First-principles data

[HSE06 hybrid DFT] CaVHO2 (P4/mmm): computed least direct gap = 2.34 eV, density = 3.91 g/cm³